Relaxed structures from a DFT study of these cases:
- a 2-atom Ag cluster on bare rutile TiO2(110)
- a single Ag adatom on bare rutile TiO2(110)
- a 3-atom Ag cluster on bare rutile TiO2(110)
- a 4-atom Ag cluster on bare rutile TiO2(110)
- a 5-atom Ag cluster on bare rutile TiO2(110)
- a 6-atom Ag cluster on bare rutile TiO2(110)

They can include metastable forms and reference structures, such as a clean host or a free molecule. Learned potentials proposed many of the starting structures, and made any amorphous part.

A slab (Ag2H12O78Ti36), relaxed in PBEsol with the first 54 atoms held:
128
Lattice="10.9719 0 0 3.3121 10.4601 0 0 0 28.6" pbc="T T F"
H 0.693 0.504 2
H 3.074 2.247 2
H 5.455 3.991 2
H 7.836 5.734 2
H 10.216 7.477 2
H 12.597 9.221 2
H 6.2 1.511 2.433
O 2.484 1.582 2.391
O 4.865 3.325 2.391
H 8.581 3.255 2.433
H 10.962 4.998 2.433
O 7.245 5.068 2.391
H 2.371 6.741 2.433
O 9.626 6.812 2.391
H 4.751 8.485 2.433
O 12.007 8.555 2.391
H 7.132 10.228 2.433
O 3.415 10.298 2.391
O 6.676 0.872 3.001
O 9.057 2.615 3.001
O 11.438 4.358 3.001
O 2.846 6.102 3.001
O 5.227 7.845 3.001
O 7.608 9.588 3.001
Ti 0 0 4.27
Ti 5.486 0 4.27
O 9.032 0.152 4.27
O 4.321 1.591 4.27
Ti 2.381 1.743 4.27
Ti 7.867 1.743 4.27
O 11.413 1.895 4.27
O 6.701 3.335 4.27
Ti 4.761 3.487 4.27
Ti 10.247 3.487 4.27
O 2.821 3.639 4.27
O 9.082 5.078 4.27
Ti 1.656 5.23 4.27
Ti 7.142 5.23 4.27
O 5.202 5.382 4.27
O 11.463 6.822 4.27
Ti 4.037 6.973 4.27
Ti 9.523 6.973 4.27
O 7.583 7.125 4.27
O 2.871 8.565 4.27
Ti 6.417 8.717 4.27
Ti 11.903 8.717 4.27
O 9.964 8.869 4.27
O 5.252 10.308 4.27
O 6.676 0.872 5.538
O 9.057 2.615 5.538
O 11.438 4.358 5.538
O 2.846 6.102 5.538
O 5.227 7.845 5.538
O 7.608 9.588 5.538
O 2.404 1.732 6.303
O 4.783 3.474 6.311
O 7.163 5.217 6.303
O 9.56 6.97 6.306
O 11.928 8.701 6.313
O 3.321 10.436 6.307
Ti 1.221 0.795 7.43
Ti 8.415 6.064 7.429
O 11.021 2.439 7.545
Ti 3.621 2.553 7.466
O 2.431 4.177 7.543
Ti 6.015 4.306 7.466
O 4.817 5.925 7.543
O 7.194 7.671 7.545
Ti 10.809 7.817 7.533
Ti 13.111 9.503 7.533
O 8.64 0.702 7.559
O 4.739 1.027 7.554
O 7.125 2.774 7.554
O 9.508 4.512 7.556
O 11.889 6.248 7.574
O 3.301 7.994 7.574
O 9.569 9.417 7.559
O 5.675 9.739 7.556
Ti 6.718 0.828 7.681
Ti 9.103 2.568 7.666
Ti 11.483 4.311 7.667
Ti 2.894 6.05 7.681
Ti 5.271 7.796 7.667
Ti 7.651 9.539 7.666
O 0.032 0.006 8.831
O 2.399 1.738 8.843
O 4.778 3.479 8.848
O 7.156 5.221 8.843
O 9.522 6.956 8.831
O 11.923 8.706 8.853
O 6.676 0.882 9.526
O 9.07 2.607 9.529
O 11.47 4.324 9.53
O 2.893 6.05 9.529
O 5.261 7.811 9.53
O 7.622 9.581 9.529
Ti 2.393 1.726 10.628
Ti 4.781 3.475 10.637
Ti 7.169 5.223 10.629
Ti 9.543 6.961 10.62
Ti 3.332 10.447 10.62
Ti 11.924 8.704 10.835
O 9.099 0.128 10.894
O 11.436 6.815 10.885
O 2.899 8.598 10.885
O 9.98 8.807 10.894
O 4.319 1.623 10.982
Ti 7.891 1.762 10.977
O 11.473 1.851 10.97
O 6.686 3.356 10.982
Ti 10.269 3.474 11
O 2.878 3.589 10.992
O 9.064 5.093 10.958
Ti 1.675 5.187 10.978
O 5.246 5.323 10.992
Ti 4.088 6.954 10.978
O 7.621 7.065 10.969
Ti 6.439 8.705 11
O 5.257 10.34 10.958
Ti 8.789 10.455 10.977
O 6.74 0.799 12.088
O 9.078 2.591 12.067
O 11.455 4.359 12.067
O 2.821 6.15 12.089
O 5.235 7.839 12.067
O 7.639 9.572 12.067
Ag 12.677 7.676 13.386
Ag 11.169 9.735 13.386

A slab (Ag2H12O78Ti36), relaxed in rev-vdW-DF2 with the first 54 atoms held:
128
Lattice="10.9719 0 0 3.3121 10.4601 0 0 0 28.6" pbc="T T F"
H 0.693 0.504 2
H 3.074 2.247 2
H 5.455 3.991 2
H 7.836 5.734 2
H 10.216 7.477 2
H 12.597 9.221 2
H 6.2 1.511 2.433
O 2.484 1.582 2.391
O 4.865 3.325 2.391
H 8.581 3.255 2.433
H 10.962 4.998 2.433
O 7.245 5.068 2.391
H 2.371 6.741 2.433
O 9.626 6.812 2.391
H 4.751 8.485 2.433
O 12.007 8.555 2.391
H 7.132 10.228 2.433
O 3.415 10.298 2.391
O 6.676 0.872 3.001
O 9.057 2.615 3.001
O 11.438 4.358 3.001
O 2.846 6.102 3.001
O 5.227 7.845 3.001
O 7.608 9.588 3.001
Ti 0 0 4.27
Ti 5.486 0 4.27
O 9.032 0.152 4.27
O 4.321 1.591 4.27
Ti 2.381 1.743 4.27
Ti 7.867 1.743 4.27
O 11.413 1.895 4.27
O 6.701 3.335 4.27
Ti 4.761 3.487 4.27
Ti 10.247 3.487 4.27
O 2.821 3.639 4.27
O 9.082 5.078 4.27
Ti 1.656 5.23 4.27
Ti 7.142 5.23 4.27
O 5.202 5.382 4.27
O 11.463 6.822 4.27
Ti 4.037 6.973 4.27
Ti 9.523 6.973 4.27
O 7.583 7.125 4.27
O 2.871 8.565 4.27
Ti 6.417 8.717 4.27
Ti 11.903 8.717 4.27
O 9.964 8.869 4.27
O 5.252 10.308 4.27
O 6.676 0.872 5.538
O 9.057 2.615 5.538
O 11.438 4.358 5.538
O 2.846 6.102 5.538
O 5.227 7.845 5.538
O 7.608 9.588 5.538
O 2.402 1.732 6.316
O 4.782 3.475 6.325
O 7.162 5.218 6.316
O 9.558 6.973 6.322
O 11.924 8.706 6.329
O 3.318 10.438 6.323
Ti 1.189 0.839 7.453
Ti 3.589 2.596 7.487
Ti 5.982 4.349 7.487
Ti 8.382 6.107 7.452
O 8.64 0.703 7.584
O 4.736 1.03 7.58
O 11.02 2.439 7.569
O 7.122 2.777 7.58
O 2.431 4.178 7.568
O 9.505 4.516 7.582
O 4.817 5.924 7.567
O 11.885 6.252 7.597
O 7.194 7.671 7.569
Ti 10.775 7.859 7.555
O 3.298 7.998 7.597
O 9.567 9.416 7.584
Ti 13.08 9.547 7.555
O 5.671 9.743 7.582
Ti 6.692 0.861 7.712
Ti 9.077 2.601 7.702
Ti 11.456 4.344 7.702
Ti 2.868 6.083 7.712
Ti 5.246 7.831 7.702
Ti 7.626 9.573 7.702
O 0.03 0.006 8.871
O 2.396 1.738 8.879
O 4.776 3.481 8.883
O 7.156 5.224 8.879
O 9.522 6.957 8.87
O 11.918 8.71 8.897
O 6.675 0.884 9.567
O 9.069 2.613 9.572
O 11.465 4.329 9.573
O 2.886 6.059 9.567
O 5.257 7.817 9.573
O 7.617 9.584 9.572
Ti 2.391 1.727 10.672
Ti 4.779 3.476 10.68
Ti 7.167 5.224 10.672
Ti 9.541 6.963 10.666
Ti 3.329 10.449 10.666
O 11.438 6.818 10.945
O 2.894 8.596 10.945
Ti 11.921 8.705 10.877
O 9.093 0.131 10.951
O 4.316 1.622 11.029
Ti 7.887 1.761 11.034
O 11.467 1.854 11.02
O 6.686 3.357 11.029
O 2.873 3.592 11.037
O 9.065 5.095 11.011
Ti 1.673 5.189 11.035
O 5.243 5.327 11.037
Ti 4.084 6.955 11.035
O 7.618 7.07 11.02
O 9.977 8.814 10.952
O 5.254 10.339 11.011
Ti 8.789 10.456 11.034
Ti 10.266 3.475 11.065
Ti 6.436 8.705 11.064
O 9.074 2.591 12.139
O 11.455 4.362 12.139
O 5.231 7.839 12.139
O 7.638 9.574 12.139
O 6.729 0.813 12.153
O 2.829 6.139 12.153
Ag 12.679 7.669 13.525
Ag 11.161 9.743 13.528

A slab (Ag3H12O78Ti36, net moment 0.9 μB), relaxed in r2SCAN+rVV10 with the first 54 atoms held:
129
Lattice="10.9719 0 0 3.3121 10.4601 0 0 0 28.6" pbc="T T F"
H 0.693 0.504 2
H 3.074 2.247 2
H 5.455 3.991 2
H 7.836 5.734 2
H 10.216 7.477 2
H 12.597 9.221 2
H 6.2 1.511 2.433
O 2.484 1.582 2.391
O 4.865 3.325 2.391
H 8.581 3.255 2.433
H 10.962 4.998 2.433
O 7.245 5.068 2.391
H 2.371 6.741 2.433
O 9.626 6.812 2.391
H 4.751 8.485 2.433
O 12.007 8.555 2.391
H 7.132 10.228 2.433
O 3.415 10.298 2.391
O 6.676 0.872 3.001
O 9.057 2.615 3.001
O 11.438 4.358 3.001
O 2.846 6.102 3.001
O 5.227 7.845 3.001
O 7.608 9.588 3.001
Ti 0 0 4.27
Ti 5.486 0 4.27
O 9.032 0.152 4.27
O 4.321 1.591 4.27
Ti 2.381 1.743 4.27
Ti 7.867 1.743 4.27
O 11.413 1.895 4.27
O 6.701 3.335 4.27
Ti 4.761 3.487 4.27
Ti 10.247 3.487 4.27
O 2.821 3.639 4.27
O 9.082 5.078 4.27
Ti 1.656 5.23 4.27
Ti 7.142 5.23 4.27
O 5.202 5.382 4.27
O 11.463 6.822 4.27
Ti 4.037 6.973 4.27
Ti 9.523 6.973 4.27
O 7.583 7.125 4.27
O 2.871 8.565 4.27
Ti 6.417 8.717 4.27
Ti 11.903 8.717 4.27
O 9.964 8.869 4.27
O 5.252 10.308 4.27
O 6.676 0.872 5.538
O 9.057 2.615 5.538
O 11.438 4.358 5.538
O 2.846 6.102 5.538
O 5.227 7.845 5.538
O 7.608 9.588 5.538
O 2.408 1.735 6.303
O 4.783 3.478 6.308
O 7.16 5.219 6.309
O 9.533 6.956 6.301
O 11.927 8.706 6.296
O 3.337 10.448 6.299
Ti 10.735 7.828 7.448
Ti 1.22 0.852 7.462
Ti 3.597 2.599 7.466
Ti 5.978 4.342 7.47
Ti 8.357 6.082 7.47
Ti 13.122 9.574 7.46
O 8.637 0.698 7.566
O 4.739 1.024 7.574
O 11.018 2.444 7.553
Ti 9.079 2.598 7.646
O 7.121 2.772 7.564
O 2.426 4.185 7.555
O 9.503 4.515 7.567
O 4.808 5.928 7.557
O 11.882 6.252 7.566
O 7.192 7.673 7.559
O 3.295 7.999 7.582
O 9.571 9.419 7.558
O 5.679 9.742 7.582
Ti 6.69 0.859 7.667
Ti 11.461 4.343 7.654
Ti 2.866 6.087 7.66
Ti 5.252 7.826 7.675
Ti 7.63 9.57 7.68
O 0.033 0.006 8.837
O 11.904 8.692 8.819
O 2.4 1.747 8.854
O 4.779 3.481 8.865
O 7.153 5.224 8.866
O 9.53 6.973 8.855
O 9.061 2.618 9.538
O 6.666 0.885 9.556
O 11.454 4.334 9.551
O 2.875 6.065 9.551
O 5.271 7.805 9.557
O 7.638 9.57 9.572
Ti 2.411 1.73 10.636
Ti 9.532 6.977 10.639
Ti 11.931 8.686 10.597
Ti 3.312 10.447 10.63
Ti 4.779 3.471 10.651
Ti 7.164 5.234 10.651
O 9.064 0.109 10.811
Ti 7.887 1.783 10.939
O 2.858 8.575 10.862
O 5.263 10.345 10.939
O 4.331 1.622 11.008
O 11.479 1.856 10.994
O 6.697 3.361 11.006
Ti 10.294 3.53 10.961
O 2.882 3.593 10.996
O 9.069 5.108 10.988
Ti 1.695 5.234 11.018
O 5.257 5.332 11.019
O 11.443 6.836 10.953
Ti 4.083 6.93 10.964
O 7.616 7.071 11.015
Ti 6.435 8.735 11.023
O 10.016 8.81 10.992
Ti 8.827 10.448 11.017
O 6.8 0.78 12.117
O 9.117 2.563 12.084
O 11.462 4.34 12.091
O 2.856 6.143 12.091
O 5.149 7.924 12.119
O 7.631 9.583 12.103
Ag 10.535 1.229 13.39
Ag 3.311 9.052 13.395
Ag 11.733 10.101 13.43

A slab (Ag3H12O78Ti36, net moment 0.5 μB), relaxed in r2SCAN+rVV10 with the first 54 atoms held:
129
Lattice="10.9719 0 0 3.3121 10.4601 0 0 0 28.6" pbc="T T F"
H 0.693 0.504 2
H 3.074 2.247 2
H 5.455 3.991 2
H 7.836 5.734 2
H 10.216 7.477 2
H 12.597 9.221 2
H 6.2 1.511 2.433
O 2.484 1.582 2.391
O 4.865 3.325 2.391
H 8.581 3.255 2.433
H 10.962 4.998 2.433
O 7.245 5.068 2.391
H 2.371 6.741 2.433
O 9.626 6.812 2.391
H 4.751 8.485 2.433
O 12.007 8.555 2.391
H 7.132 10.228 2.433
O 3.415 10.298 2.391
O 6.676 0.872 3.001
O 9.057 2.615 3.001
O 11.438 4.358 3.001
O 2.846 6.102 3.001
O 5.227 7.845 3.001
O 7.608 9.588 3.001
Ti 0 0 4.27
Ti 5.486 0 4.27
O 9.032 0.152 4.27
O 4.321 1.591 4.27
Ti 2.381 1.743 4.27
Ti 7.867 1.743 4.27
O 11.413 1.895 4.27
O 6.701 3.335 4.27
Ti 4.761 3.487 4.27
Ti 10.247 3.487 4.27
O 2.821 3.639 4.27
O 9.082 5.078 4.27
Ti 1.656 5.23 4.27
Ti 7.142 5.23 4.27
O 5.202 5.382 4.27
O 11.463 6.822 4.27
Ti 4.037 6.973 4.27
Ti 9.523 6.973 4.27
O 7.583 7.125 4.27
O 2.871 8.565 4.27
Ti 6.417 8.717 4.27
Ti 11.903 8.717 4.27
O 9.964 8.869 4.27
O 5.252 10.308 4.27
O 6.676 0.872 5.538
O 9.057 2.615 5.538
O 11.438 4.358 5.538
O 2.846 6.102 5.538
O 5.227 7.845 5.538
O 7.608 9.588 5.538
O 2.397 1.734 6.299
O 4.778 3.474 6.295
O 7.171 5.225 6.301
O 9.544 6.962 6.309
O 11.922 8.705 6.308
O 3.326 10.447 6.303
Ti 5.973 4.349 7.444
Ti 1.208 0.866 7.462
Ti 3.585 2.603 7.461
O 4.814 5.928 7.548
Ti 8.351 6.097 7.469
Ti 10.733 7.837 7.467
O 9.575 9.41 7.546
Ti 13.111 9.582 7.463
O 8.645 0.696 7.556
O 4.739 1.034 7.573
O 11.017 2.438 7.562
O 7.119 2.773 7.566
O 2.43 4.181 7.564
O 9.497 4.517 7.569
O 11.88 6.263 7.565
O 7.193 7.666 7.551
Ti 5.238 7.836 7.647
O 3.29 8.006 7.564
Ti 7.622 9.579 7.64
O 5.67 9.748 7.56
Ti 6.695 0.859 7.66
Ti 9.07 2.608 7.672
Ti 11.447 4.351 7.667
Ti 2.861 6.093 7.651
O 2.377 1.729 8.832
O 4.789 3.503 8.815
O 3.322 10.449 8.849
O 7.163 5.22 8.851
O 9.54 6.969 8.861
O 11.915 8.712 8.861
O 6.72 0.828 9.544
O 11.428 4.367 9.548
O 2.856 6.108 9.54
O 5.248 7.835 9.541
O 7.642 9.553 9.528
O 9.061 2.604 9.561
Ti 2.411 1.735 10.63
Ti 4.771 3.498 10.593
Ti 7.167 5.209 10.635
Ti 9.538 6.956 10.646
Ti 11.924 8.715 10.646
Ti 3.319 10.457 10.632
O 4.327 1.612 10.806
O 11.444 1.839 10.947
O 2.872 3.609 10.868
Ti 8.825 10.413 10.932
O 9.058 0.102 11.006
Ti 7.889 1.745 11.01
O 6.687 3.369 10.976
Ti 10.274 3.468 11.017
O 9.088 5.109 11.004
O 5.258 5.346 10.957
Ti 12.632 5.261 10.959
O 11.447 6.849 11.002
Ti 4.046 6.96 11.007
O 7.632 7.075 10.986
O 2.85 8.59 10.984
Ti 6.421 8.659 10.955
O 10.005 8.822 11.007
O 5.226 10.326 10.976
O 6.594 0.942 12.107
O 9.072 2.604 12.094
O 11.551 4.265 12.112
O 2.875 6.048 12.082
O 5.242 7.848 12.082
O 7.586 9.62 12.075
Ag 2.85 0.485 13.393
Ag 4.966 2.072 13.416
Ag 2.412 3.119 13.384

A slab (Ag3H12O78Ti36, net moment 0.5 μB), relaxed in r2SCAN+rVV10 with the first 54 atoms held:
129
Lattice="10.9719 0 0 3.3121 10.4601 0 0 0 28.6" pbc="T T F"
H 0.693 0.504 2
H 3.074 2.247 2
H 5.455 3.991 2
H 7.836 5.734 2
H 10.216 7.477 2
H 12.597 9.221 2
H 6.2 1.511 2.433
O 2.484 1.582 2.391
O 4.865 3.325 2.391
H 8.581 3.255 2.433
H 10.962 4.998 2.433
O 7.245 5.068 2.391
H 2.371 6.741 2.433
O 9.626 6.812 2.391
H 4.751 8.485 2.433
O 12.007 8.555 2.391
H 7.132 10.228 2.433
O 3.415 10.298 2.391
O 6.676 0.872 3.001
O 9.057 2.615 3.001
O 11.438 4.358 3.001
O 2.846 6.102 3.001
O 5.227 7.845 3.001
O 7.608 9.588 3.001
Ti 0 0 4.27
Ti 5.486 0 4.27
O 9.032 0.152 4.27
O 4.321 1.591 4.27
Ti 2.381 1.743 4.27
Ti 7.867 1.743 4.27
O 11.413 1.895 4.27
O 6.701 3.335 4.27
Ti 4.761 3.487 4.27
Ti 10.247 3.487 4.27
O 2.821 3.639 4.27
O 9.082 5.078 4.27
Ti 1.656 5.23 4.27
Ti 7.142 5.23 4.27
O 5.202 5.382 4.27
O 11.463 6.822 4.27
Ti 4.037 6.973 4.27
Ti 9.523 6.973 4.27
O 7.583 7.125 4.27
O 2.871 8.565 4.27
Ti 6.417 8.717 4.27
Ti 11.903 8.717 4.27
O 9.964 8.869 4.27
O 5.252 10.308 4.27
O 6.676 0.872 5.538
O 9.057 2.615 5.538
O 11.438 4.358 5.538
O 2.846 6.102 5.538
O 5.227 7.845 5.538
O 7.608 9.588 5.538
O 2.401 1.735 6.3
O 4.784 3.48 6.304
O 7.163 5.219 6.309
O 9.542 6.959 6.31
O 11.915 8.697 6.302
O 3.335 10.451 6.296
Ti 13.113 9.577 7.444
Ti 1.215 0.866 7.462
Ti 3.588 2.608 7.464
Ti 5.969 4.35 7.464
Ti 8.35 6.092 7.468
O 7.195 7.665 7.547
Ti 10.729 7.835 7.47
O 8.639 0.693 7.55
Ti 6.692 0.864 7.648
O 4.739 1.031 7.56
O 11.025 2.439 7.565
O 7.119 2.775 7.565
O 2.434 4.186 7.565
O 9.498 4.518 7.566
O 4.811 5.921 7.557
O 11.882 6.263 7.57
O 3.292 8.005 7.568
O 9.577 9.41 7.552
Ti 7.623 9.579 7.641
O 5.668 9.748 7.574
Ti 9.072 2.605 7.654
Ti 11.452 4.353 7.67
Ti 2.86 6.094 7.675
Ti 5.243 7.829 7.664
O 2.408 1.751 8.835
O 4.784 3.483 8.85
O 14.274 10.448 8.815
O 7.156 5.227 8.862
O 9.536 6.965 8.862
O 11.92 8.702 8.851
O 6.689 0.856 9.541
O 9.06 2.615 9.542
O 5.267 7.796 9.548
O 7.641 9.553 9.528
O 11.443 4.377 9.551
O 2.865 6.102 9.564
Ti 10.97 0.002 10.593
Ti 2.39 1.72 10.634
Ti 4.776 3.488 10.633
Ti 7.149 5.219 10.647
Ti 9.549 6.96 10.648
Ti 11.929 8.694 10.635
O 5.24 10.317 10.81
O 11.436 1.845 10.871
O 2.878 3.602 10.946
Ti 6.47 8.685 10.935
O 9.059 0.096 10.952
O 4.325 1.631 10.977
Ti 7.889 1.738 11.009
O 6.695 3.372 10.985
Ti 10.229 3.499 10.962
O 9.073 5.108 11.004
Ti 1.681 5.207 11.017
O 5.254 5.351 11.008
O 11.443 6.833 11.005
Ti 4.043 6.964 11.015
O 7.628 7.08 11.008
O 2.855 8.598 10.976
O 10.009 8.814 10.986
Ti 8.866 10.444 10.953
O 6.678 0.867 12.083
O 9.109 2.58 12.083
O 11.506 4.229 12.116
O 2.864 6.093 12.097
O 5.197 7.957 12.111
O 7.598 9.626 12.074
Ag 3.51 0.974 13.388
Ag 1.127 2.179 13.386
Ag 4.683 9.885 13.424

A slab (Ag3H12O78Ti36, net moment 0.1 μB), relaxed in r2SCAN+rVV10 with the first 54 atoms held:
129
Lattice="10.9719 0 0 3.3121 10.4601 0 0 0 28.6" pbc="T T F"
H 0.693 0.504 2
H 3.074 2.247 2
H 5.455 3.991 2
H 7.836 5.734 2
H 10.216 7.477 2
H 12.597 9.221 2
H 6.2 1.511 2.433
O 2.484 1.582 2.391
O 4.865 3.325 2.391
H 8.581 3.255 2.433
H 10.962 4.998 2.433
O 7.245 5.068 2.391
H 2.371 6.741 2.433
O 9.626 6.812 2.391
H 4.751 8.485 2.433
O 12.007 8.555 2.391
H 7.132 10.228 2.433
O 3.415 10.298 2.391
O 6.676 0.872 3.001
O 9.057 2.615 3.001
O 11.438 4.358 3.001
O 2.846 6.102 3.001
O 5.227 7.845 3.001
O 7.608 9.588 3.001
Ti 0 0 4.27
Ti 5.486 0 4.27
O 9.032 0.152 4.27
O 4.321 1.591 4.27
Ti 2.381 1.743 4.27
Ti 7.867 1.743 4.27
O 11.413 1.895 4.27
O 6.701 3.335 4.27
Ti 4.761 3.487 4.27
Ti 10.247 3.487 4.27
O 2.821 3.639 4.27
O 9.082 5.078 4.27
Ti 1.656 5.23 4.27
Ti 7.142 5.23 4.27
O 5.202 5.382 4.27
O 11.463 6.822 4.27
Ti 4.037 6.973 4.27
Ti 9.523 6.973 4.27
O 7.583 7.125 4.27
O 2.871 8.565 4.27
Ti 6.417 8.717 4.27
Ti 11.903 8.717 4.27
O 9.964 8.869 4.27
O 5.252 10.308 4.27
O 6.676 0.872 5.538
O 9.057 2.615 5.538
O 11.438 4.358 5.538
O 2.846 6.102 5.538
O 5.227 7.845 5.538
O 7.608 9.588 5.538
O 2.397 1.728 6.305
O 4.782 3.475 6.301
O 7.166 5.221 6.305
O 9.543 6.961 6.309
O 11.923 8.705 6.309
O 3.333 10.448 6.309
Ti 1.205 0.867 7.468
Ti 3.586 2.61 7.458
Ti 5.968 4.354 7.458
Ti 8.348 6.098 7.468
Ti 10.729 7.84 7.467
Ti 13.109 9.584 7.467
O 8.646 0.695 7.554
O 4.737 1.03 7.568
O 11.023 2.437 7.56
O 7.121 2.775 7.568
O 2.431 4.179 7.555
O 9.501 4.517 7.572
O 4.814 5.925 7.555
O 11.877 6.26 7.566
O 7.194 7.668 7.56
O 3.292 8.007 7.566
O 9.572 9.407 7.554
O 5.67 9.746 7.572
Ti 6.69 0.863 7.67
Ti 9.069 2.608 7.653
Ti 11.451 4.352 7.653
Ti 2.858 6.096 7.67
Ti 5.239 7.838 7.653
Ti 7.621 9.582 7.654
O 2.394 1.737 8.85
O 4.775 3.481 8.834
O 7.156 5.225 8.85
O 9.539 6.969 8.859
O 11.918 8.711 8.857
O 3.324 10.453 8.859
O 6.705 0.842 9.537
O 9.07 2.595 9.547
O 11.46 4.35 9.547
O 2.853 6.103 9.537
O 5.238 7.828 9.547
O 7.633 9.577 9.547
Ti 2.397 1.731 10.634
Ti 4.779 3.476 10.62
Ti 7.161 5.22 10.634
Ti 9.534 6.958 10.644
Ti 11.921 8.706 10.641
Ti 3.335 10.454 10.644
O 9.073 0.098 10.995
O 4.309 1.617 10.958
Ti 7.923 1.728 10.97
O 11.455 1.843 10.98
O 6.692 3.362 10.958
Ti 10.266 3.476 11.007
O 2.865 3.588 10.964
O 9.075 5.107 10.973
Ti 12.609 5.223 10.97
O 5.248 5.334 10.964
O 11.457 6.852 10.988
Ti 4.064 6.999 10.97
O 7.631 7.078 10.98
O 2.856 8.588 10.988
Ti 6.436 8.706 11.007
O 10.014 8.822 10.995
O 5.238 10.333 10.973
Ti 8.81 10.411 10.97
O 6.659 0.908 12.101
O 9.062 2.607 12.081
O 11.466 4.347 12.081
O 2.897 6.045 12.101
O 5.242 7.823 12.081
O 7.626 9.59 12.081
Ag 5.588 2.364 13.376
Ag 3.962 4.586 13.379
Ag 4.777 3.474 15.586

A slab (Ag3H12O78Ti36), relaxed in PBEsol with the first 54 atoms held:
129
Lattice="10.9719 0 0 3.3121 10.4601 0 0 0 28.6" pbc="T T F"
H 0.693 0.504 2
H 3.074 2.247 2
H 5.455 3.991 2
H 7.836 5.734 2
H 10.216 7.477 2
H 12.597 9.221 2
H 6.2 1.511 2.433
O 2.484 1.582 2.391
O 4.865 3.325 2.391
H 8.581 3.255 2.433
H 10.962 4.998 2.433
O 7.245 5.068 2.391
H 2.371 6.741 2.433
O 9.626 6.812 2.391
H 4.751 8.485 2.433
O 12.007 8.555 2.391
H 7.132 10.228 2.433
O 3.415 10.298 2.391
O 6.676 0.872 3.001
O 9.057 2.615 3.001
O 11.438 4.358 3.001
O 2.846 6.102 3.001
O 5.227 7.845 3.001
O 7.608 9.588 3.001
Ti 0 0 4.27
Ti 5.486 0 4.27
O 9.032 0.152 4.27
O 4.321 1.591 4.27
Ti 2.381 1.743 4.27
Ti 7.867 1.743 4.27
O 11.413 1.895 4.27
O 6.701 3.335 4.27
Ti 4.761 3.487 4.27
Ti 10.247 3.487 4.27
O 2.821 3.639 4.27
O 9.082 5.078 4.27
Ti 1.656 5.23 4.27
Ti 7.142 5.23 4.27
O 5.202 5.382 4.27
O 11.463 6.822 4.27
Ti 4.037 6.973 4.27
Ti 9.523 6.973 4.27
O 7.583 7.125 4.27
O 2.871 8.565 4.27
Ti 6.417 8.717 4.27
Ti 11.903 8.717 4.27
O 9.964 8.869 4.27
O 5.252 10.308 4.27
O 6.676 0.872 5.538
O 9.057 2.615 5.538
O 11.438 4.358 5.538
O 2.846 6.102 5.538
O 5.227 7.845 5.538
O 7.608 9.588 5.538
O 2.4 1.731 6.306
O 4.779 3.47 6.302
O 7.175 5.223 6.307
O 9.547 6.959 6.317
O 11.925 8.702 6.315
O 3.328 10.444 6.31
Ti 5.978 4.341 7.445
Ti 1.214 0.86 7.465
Ti 3.591 2.595 7.467
O 4.817 5.926 7.548
Ti 8.357 6.091 7.473
Ti 10.738 7.831 7.471
O 9.577 9.407 7.546
Ti 13.117 9.576 7.467
O 8.648 0.694 7.557
O 4.742 1.032 7.577
O 11.019 2.436 7.564
O 7.12 2.77 7.568
O 2.431 4.178 7.566
O 9.499 4.514 7.572
O 11.883 6.26 7.566
O 7.195 7.663 7.551
Ti 5.242 7.83 7.644
O 3.292 8.003 7.566
Ti 7.626 9.572 7.645
O 5.672 9.746 7.561
Ti 6.7 0.852 7.665
Ti 9.075 2.603 7.673
Ti 11.452 4.346 7.671
Ti 2.865 6.086 7.652
O 2.375 1.726 8.837
O 4.793 3.503 8.817
O 7.165 5.219 8.853
O 9.542 6.966 8.866
O 11.916 8.709 8.865
O 3.324 10.445 8.852
O 6.726 0.818 9.546
O 2.856 6.104 9.54
O 5.254 7.835 9.539
O 7.648 9.548 9.529
O 9.062 2.599 9.562
O 11.428 4.368 9.55
Ti 2.417 1.734 10.637
Ti 4.777 3.492 10.597
Ti 7.168 5.207 10.636
Ti 3.32 10.455 10.635
Ti 9.541 6.949 10.651
Ti 11.927 8.713 10.65
O 4.33 1.607 10.791
O 11.441 1.835 10.946
O 2.878 3.609 10.867
Ti 8.83 10.401 10.935
O 9.058 0.097 11.017
Ti 7.892 1.744 11.008
O 6.694 3.369 10.978
Ti 10.279 3.463 11.016
O 9.092 5.107 11.011
O 5.262 5.343 10.96
Ti 12.633 5.261 10.962
O 11.449 6.846 11.016
Ti 4.046 6.955 11
O 7.636 7.073 10.996
O 2.851 8.586 10.988
Ti 6.42 8.649 10.954
O 10.007 8.818 11.02
O 5.223 10.321 10.988
O 6.585 0.953 12.107
O 9.075 2.602 12.09
O 11.564 4.249 12.113
O 2.878 6.049 12.077
O 5.243 7.839 12.076
O 7.586 9.616 12.074
Ag 2.86 0.475 13.352
Ag 4.961 2.048 13.388
Ag 2.42 3.094 13.352
